Ca$_{3}$In$_{3}$Si$_{2}$TaO$_{14}$ (space group #150) by DFT-HSE06 => volume per atom 14 Å^3/atom
PdSe2 (space group Pa-3) by LDA (VWN) => DOS near E$_{F}$ (about ±0.4 eV) 0.551 states/eV per atom
RuCo$_{6}$Ag$_{3}$ intermetallic (space group #156) by TM => net magnetic moment μ 1.0 μB per atom
Sc$_{4}$ZnCdGa$_{2}$ intermetallic (space group #123) by DFT-r2SCAN => DOS near E$_{F}$ (about ±0.2 eV) 0.640 states/eV per atom